Computed values

Sc₄Ge₂C [I4/mmm] by r2SCAN => shear modulus 68 GPa, Young's modulus 166 GPa
SnMg₂GeN₄ [Pmn2₁] by the study of doping limits (r2SCAN+rVV10, against HSE06's band edges) => n-type doping limit below the conduction-band bottom -0.07 eV, p-type doping limit above the valence-band top 1.17 eV
Rb₂LiFeF₆ (rubidium lithium iron fluoride) [Fm-3m], (111) slab by r2SCAN+U (remark: may be polar) => surface energy 0.69 J/m²
Ta₄GaTe₄Se₄ [F-43m] by r2SCAN (remark: the magnetic order is undecided) => net magnetic moment 0.07 μB per atom
PtAsP [P2₁3] by HSE06 => computed band gap 1.12 eV
Re2N [P63/mmc], (0001) surface by RPBE => adsorption energy of O by RPBE -0.05 eV
cubic TaSrO₃, (100) slab by r2SCAN => work function 2.48 eV
Sc₆RuTe₂ (scandium ruthenium telluride) [P-62m] by r2SCAN => volume 22.1 Å³ per atom
In₂Ba₃O₅Cl₂ [I4/mmm] by a search for surface states (r2SCAN) => computed semilocal surface band gap 2.18 eV
Sn2Te2Se [R-3m] by LDA => net magnetic moment 0.00 μB per atom
HfTi₃N₂ (hafnium titanium nitride) [Amm2], neutral V_N defect by r2SCAN => change of the net moment by a vacancy 0.00 μB
Cr-Rh compound Cr₂Rh₃ [Cmcm] by r2SCAN+rVV10 => volume 13.4 Å³ per atom